Task: estimate the r2SCAN+rVV10 result for Zn on the Al site (Zn_{Al}) in Al1 Co1 Ru1 Ta1 (F-43m, No. 216) (1 in 8).
Answer: density of states N(E) averaged over approximately E_F ± 0.4 eV 0.335 states/eV per atom, spin polarisation near the Fermi level 95.60 %, total magnetization of the cell 7 μ_B and maximum spin magnetic moment on a single atom 1.121 μ_B

Task: estimate the HSE12 result for a neutral Co antisite on the Ca site (Co_{Ca}) in Ca1 Co4 La1 (F-43m, No. 216) (24-atom cell) (remark: doubtful: the run may have ended in a false, metastable or unconverged electronic or spin state).
Answer: density of states N(E) averaged over approximately E_F ± 0.4 eV 0.388 states/eV per atom, spin polarisation near the Fermi level -26.08 %, total magnetization of the cell 23.72 μ_B and maximum spin magnetic moment on a single atom 1.830 μ_B

Task: estimate the DFT-PBEsol result for Cr on the Mn site (Cr_{Mn}) in manganese tungstate (MnWO4) (P-1, No. 2) (1 in 6).
Answer: density of states N(E) averaged over approximately E_F ± 0.4 eV 0.249 states/eV per atom, spin polarisation near the Fermi level 13.95 %, total magnetization of the cell 1.688 μ_B and maximum spin magnetic moment on a single atom 3.898 μ_B

Task: estimate the DFT-PBEsol result for a neutral missing Rh atom (v_{Rh}) in Au2 Rh1 Sc1 (P4/mmm, No. 123) (32-atom cell).
Answer: density of states N(E) averaged over approximately E_F ± 0.4 eV 0.364 states/eV per atom

Q: What does TM give for a neutral H interstitial defect (H_{i}) in Pd1 Ru1 Si2 Y1 (I-4m2, No. 119) (25-atom cell)?
A: The density of states N(E) averaged over approximately E_F ± 0.4 eV is 0.428 states/eV per atom.

Task: estimate the DFT (r2SCAN) result for Cd on the Ag site (Cd_{Ag}) in Ag1 Cu2 Mn1 Se4 (I-42m, No. 121) (1 in 4).
Answer: density of states N(E) averaged over approximately E_F ± 0.4 eV 0.526 states/eV per atom, spin polarisation near the Fermi level 44.76 %, total magnetization of the cell 9.071 μ_B and maximum spin magnetic moment on a single atom 3.533 μ_B

Task: estimate the SOGGA11 result for Ag2 Co2 Cu1 (R3m, No. 160).
Answer: density of states N(E) averaged over approximately E_F ± 0.4 eV 1.029 states/eV per atom, spin polarisation near the Fermi level -68.43 % and maximum spin magnetic moment on a single atom 1.716 μ_B

Q: What does HSE12s give for Au on the Ti site (Au_{Ti}) in delta′-dititanium nitride (I41/amd, No. 141) (1 in 20)?
A: The density of states N(E) averaged over approximately E_F ± 0.4 eV is 0.369 states/eV per atom.